| Formula | System | Theory | Remark | Distance from the vacant site to Sn (the 2 nearest Sn) [Å] | Distance from the vacant site to Sn (the 3rd nearest Sn) [Å] | Distance from the vacant site to O (the nearest O) [Å] |
|---|---|---|---|---|---|---|
| cassiterite (O2Sn) | V_O, charge-neutral | DFT (PBEsol) | a lower structure may have been missed; this charge state may not be the stable one | 2.04 | 2.07 | 2.62 |